At the r²SCAN+U level, CaAgCu2F8 [I-4] shows an E<sub>VBM</sub> − E<sub>VBM</sub>(opposite spin) of 0.10 eV and a width of the fully spin-polarized energy window above the CBM of 1.78 eV. According to r²SCAN+rVV10, Ca3Cu2Ge2P4 [P-3m1] has a real permittivity ε′ at 633 nm of 20 and an imaginary part of the dielectric constant at a wavelength of 633 nm of 4.4. At the r²SCAN level, C2 Mo1 Sc2 [C2/c] shows an orbital-resolved DOS at E<sub>F</sub> for Sc 3d (eV⁻¹ per Sc atom) of 0.61, an orbital-resolved DOS at E<sub>F</sub> for Mo 4d (eV⁻¹ per Mo atom) of 0.69 and an orbital-resolved DOS at E<sub>F</sub> for C 2p (eV⁻¹ per C atom) of 0.14. At the r²SCAN level, Nb6 Rh1 Zn1 [I4/mmm] shows a principal EFG component V<sub>zz</sub> at the Rh site of -1.81 ×10²¹ V/m², a quadrupole asymmetry parameter for rhodium of 0.00, a principal EFG component V<sub>zz</sub> at the Zn site of -5.06 ×10²¹ V/m², a quadrupole asymmetry parameter for zinc of 0.00, a magnitude of the Zn quadrupole coupling constant of 14.9 MHz and a highest nuclear quadrupole resonance frequency of zinc of 4.48 MHz.